First-principles data

- the gas-phase reaction Al(OEt)3 + H2O → Al(OH)(OEt)2 + EtOH: CCSD(T)//PBE0-D3(BJ) (remark: not checked against measurements) reaction enthalpy at 298 K 0.0 kJ/mol
- monoclinic HfO2 [P21/c], F on O's site next to Mg on Hf's site, in its lowest form at each charge: HSE06 (remark: not checked against measurements) relaxation volume (charge -1, Fermi level at the valence band top) 0.4 Å³, relaxation volume (charge -1, Fermi level at the conduction band bottom) 0.3 Å³, slope of the formation energy with tensile biaxial strain in the (001) plane (charge -1, Fermi level at the valence band top) -9 meV/%, slope of the formation energy with tensile strain under uniaxial stress along [100] (charge -1, Fermi level at the valence band top) -46 meV/%
- vapor-phase conversion of AlH(CH3)2 and AlI3 into AlH(CH3)I and Al(CH3)I2 by exchange of ligands: PW6B95-D3(BJ)//ωB97X-D3(BJ) (remark: not checked against measurements) reaction enthalpy at 298 K -23.5 kJ/mol
- the reaction [AlH(CH3)2]3(g) + RuO4(g) → RuAl(s) + 2 Al(CH3)3(g) + 5/4 O2(g) + 3/2 H2O(g): RPBE//rev-vdW-DF2 (remark: this method missed its lab check, putting depositions too far uphill) electronic reaction energy -0.45 eV, reaction free energy with each gas at 1 bar (200 °C) -2.36 eV, reaction free energy with each gas at 1 bar (300 °C) -2.77 eV, reaction free energy with each gas at 1 bar (400 °C) -3.18 eV
- the gas-phase ion-pair formation e⁻ + CHF2CHF2 → CHF2CHF⁺ + F⁻ + e⁻, parent molecule: 1,1,2,2-tetrafluoroethane: ωB97M-V//ωB97X-D3(BJ) (remark: not checked against measurements) thermochemical threshold energy at 0 K 10.93 eV
- gaseous GeH(vinyl), name: hydrido(vinyl)germanium: binary-encounter-Bethe (BEB) theory on Hartree-Fock orbitals with an ωB97M-V threshold (remark: not checked against measurements) total electron-impact ionization cross section at 10 eV 0.349 Å², total electron-impact ionization cross section at 12 eV 1.14 Å², total electron-impact ionization cross section at 15 eV 2.52 Å², total electron-impact ionization cross section at 20 eV 4.59 Å², total electron-impact ionization cross section at 30 eV 7.32 Å², total electron-impact ionization cross section at 50 eV 9.11 Å²
- SiH3Cl* → SiH3* + Cl* on Ni/Si-terminated NiSi(111): harmonic transition-state theory on RPBE//rev-vdW-DF2 (remark: a lower path, on which other bonds change too, may exist) log10 of the backward rate constant in s⁻¹ (300 °C, per site at unit coverages) -4.1, log10 of the reaction probability per collision from the gas (300 °C) -10.2
- amorphous Ga-Zn mixed oxide with a molar Ga-to-Zn ratio of 1:1, Ga atom (neighbours O at 1.77, 1.80 and 1.81 Å; nearest metal Zn at 2.93 Å; 2.48 Å from the defect) at an O vacancy (charge +2; the missing O was bonded to 1 Ga and 3 Zn; nearest metals Ga at 2.5 Å, Zn at 2.6 Å, Zn at 2.7 Å, Zn at 2.8 Å and Ga at 3.6 Å): LAK ΔSCF on r2SCAN geometries (remark: not checked against measurements; a learned potential made the glass; includes a lasting rearrangement of the glass; without the cell's charged background, about 0.2 eV higher per unit of positive charge) core-level Ga 2p binding-energy shift (relative to its element's mean in the defect-free film) 0.95 eV